Ag2B2SeS3 (space group C2, #5) by DFT (r2SCAN) (remark: signs depend on the cell's orientation) → linear electrooptic coefficient r32 (electronic only) -1.47 pm/V, linear electrooptic coefficient r61 (electronic only) 0.81 pm/V, linear electrooptic coefficient r12 (electronic only) 0.86 pm/V, linear electrooptic coefficient r43 (electronic only) -1.57 pm/V, linear electrooptic coefficient r63 (electronic only) -0.73 pm/V, linear electrooptic coefficient r52 (electronic only) -0.66 pm/V
TlAlSiO4 (space group Pnma, #62), valence-band holes by r2SCAN with spin–orbit coupling → S (300 K, doping 1e+18 cm⁻³) 757 μV K⁻¹, S (300 K, doping 1e+19 cm⁻³) 559 μV K⁻¹, S (300 K, doping 1e+20 cm⁻³) 363 μV K⁻¹, S (300 K, doping 1e+21 cm⁻³) 179 μV K⁻¹